crystal; space group; system; functional; remark; result
Sr2CoMoO6; Fm-3m; at 2 GPa; rSCAN; -; "density of states within about 0.2 eV of the Fermi level 0.390 states/eV per atom; spin polarisation near the Fermi level -100 %; largest spin moment on one atom 2.742 μB"
YCeLi2Se4; No. 12; -; PBEsol; -; "density of states within about 0.2 eV of the Fermi level 0.849 states/eV per atom; largest spin moment on one atom 0.877 μB"
AgLi3; No. 225; -; vdW-DF2; -; "density of states within about 0.2 eV of the Fermi level 0.374 states/eV per atom; mean Fermi velocity 7.577 10⁵ m/s; shear modulus (Hill average) 8.97 GPa; Young's modulus (Hill average) 24.60 GPa; elastic constant C11 33.27 GPa; elastic constant C12 30.91 GPa"
InTlSe2; I4/mcm; -; PBE+D3; -; density of states within about 0.2 eV of the Fermi level 0.287 states/eV per atom
PtAu; R-3m; -1.6% biaxial strain in the (0001) plane; PBEsol; -; "density of states within about 0.2 eV of the Fermi level 0.524 states/eV per atom; mean Fermi velocity 6.938 10⁵ m/s; energy relative to the unstrained cell 8.194 meV/atom; mean in-plane stress, positive in tension -5.207 GPa"
niobium disulfide; -; freestanding sheet, using the VS2 cell parameters; revPBE; -; density of states within about 0.2 eV of the Fermi level 0.804 states/eV per atom
Pt3CoGe2Si2; No. 6; -; PBEsol; -; density of states within about 0.2 eV of the Fermi level 0.314 states/eV per atom
Sn4Ag3Au; No. 10; -; r2SCAN+rVV10; -; density of states within about 0.2 eV of the Fermi level 0.340 states/eV per atom
ZrIn; Pm-3m; -; vdW-DF-cx; -; "density of states within about 0.2 eV of the Fermi level 1.284 states/eV per atom; mean Fermi velocity 3.217 10⁵ m/s"
ZnCuSi; P-62m; on the lattice of ScCuSi; r2SCAN; -; density of states within about 0.2 eV of the Fermi level 0.398 states/eV per atom
InB3N4; No. 187; -; r2SCAN+rVV10; -; density of states within about 0.2 eV of the Fermi level 0.079 states/eV per atom
TiTaO4; I-4m2; -; r2SCAN; -; "density of states within about 0.2 eV of the Fermi level 0.444 states/eV per atom; spin polarisation near the Fermi level 85.18 %; largest spin moment on one atom 0.681 μB"
sodium; No. 139; -; AM05+SOC; -; "density of states within about 0.2 eV of the Fermi level 0.459 states/eV per atom; mean Fermi velocity 10.61 10⁵ m/s"
ZrTaC2; R-3m; -; r2SCAN; -; "density of states within about 0.2 eV of the Fermi level 0.267 states/eV per atom; mean Fermi velocity 7.729 10⁵ m/s"
iron(II) iodide; -; freestanding sheet, +2% equibiaxial in-plane strain; PBE; not the ground state; "density of states within about 0.2 eV of the Fermi level 1.176 states/eV per atom; spin polarisation near the Fermi level -100 %; largest spin moment on one atom 3.470 μB; energy relative to the unstrained cell 5.379 meV/atom; mean in-plane stress, positive in tension 0.747 N/m"
Al2NiRh; No. 123; -; PBE; -; "density of states within about 0.2 eV of the Fermi level 0.436 states/eV per atom; mean Fermi velocity 4.658 10⁵ m/s; shear modulus (Hill average) 78.00 GPa; Young's modulus (Hill average) 203.8 GPa; elastic constant C11 242.9 GPa; elastic constant C12 135.9 GPa"
ZrWSe2Te2; No. 156; using the WMoSe2Te2 cell parameters; PBE; -; density of states within about 0.2 eV of the Fermi level 0.482 states/eV per atom
TiSe2; -; sheet, -1% biaxial strain in its plane; r2SCAN; -; "density of states within about 0.2 eV of the Fermi level 0.209 states/eV per atom; energy relative to the unstrained cell 3.023 meV/atom; mean in-plane stress, positive in tension -0.884 N/m"
CsCl-type cobalt aluminide; -; -; PW91; -; "density of states within about 0.2 eV of the Fermi level 0.430 states/eV per atom; mean Fermi velocity 2.850 10⁵ m/s"
Pd2GeSi; No. 11; +4.5% shear deformation between [001] and [100]; rSCAN; -; density of states within about 0.2 eV of the Fermi level 0.281 states/eV per atom
face-centered cubic zirconium; -; -; PBE; -; "density of states within about 0.2 eV of the Fermi level 1.516 states/eV per atom; mean Fermi velocity 4.780 10⁵ m/s; Drude plasma energy (mean over directions) 6.547 eV; resistivity times mean free path, ρλ (mean over directions) 5.918 10⁻¹⁶ Ω m²; energy relative to the hcp structure 39.96 meV/atom"
TaScSb2Cl2; No. 10; at p = 2 GPa; PBE+D3(BJ); -; density of states within about 0.2 eV of the Fermi level 0.496 states/eV per atom
VHfLi2O4; No. 123; -; LDA; -; "density of states within about 0.2 eV of the Fermi level 0.284 states/eV per atom; spin polarisation near the Fermi level 44.09 %; largest spin moment on one atom 1.575 μB"
AlCuAgPt; No. 47; +3.6% strain along [001], no Poisson relaxation; PBEsol; -; density of states within about 0.2 eV of the Fermi level 0.379 states/eV per atom